Calculated properties

crystal, space group, case, theory, remark, energy of substitution [eV]
PuPt2, #227, "W replacing Pu (W_Pu), on 1 of 8 sublattice sites", PBEsol, -, 4.22
Mg3Cd2ZnS6, #156, "Al replacing Zn (Al_Zn), on 1 of 4 sublattice sites", r2SCAN, -, 0.83
CaMgY2Au4, R-3m, "Ti substituting for Ca, 1 in 4", N12, -, 0.82
CaScAu4Al2, #166, "Ga replacing Al (Ga_Al), on 1 of 8 sublattice sites", PET-MAD-S 1.6 (machine-learned potential), -, 0.15
Li2In2STe3, C2, "I substituting for Te (site 1 of 2), 1 in 12", N12, doubtful: it includes the strain energy of another functional's geometry, 0.66
Rh4CuZnGa2, #123, "Sn replacing Ga (Sn_Ga) (site 2 of 2), on 1 of 8 sublattice sites", PET-OMAD-S (machine-learned potential), -, 0.25
LiMn3S4F2, #164, "P replacing S (P_S) (3-fold site), on 1 of 12 sublattice sites", r²SCAN+rVV10, doubtful: it includes the strain energy of another functional's geometry, 1.79
PtAl5, #140, "Ir replacing Pt (Ir_Pt), on 1 of 4 sublattice sites", LDA, doubtful: it includes the strain energy of another functional's geometry, -0.09
TiCr2Mn, #216, "vanadium replacing Cr (next to 4 Cr and 4 Ti), on 1 of 16 sublattice sites", r2SCAN, -, -0.18
Y3Zn, #123, "Cu replacing Zn (Cu_Zn), on 1 of 8 sublattice sites", HSE06, -, 0.41
Ti2Mo2S7Te, P3m1, "Bi substituting for Ti (3-fold site), 1 in 8", MACE-MPA-0 (machine-learned potential), doubtful: it includes the strain energy of another functional's geometry, 3.61
RhPCl2, -, "Te substituting for P in a sheet, 1 in 9", HSE06, -, 1.75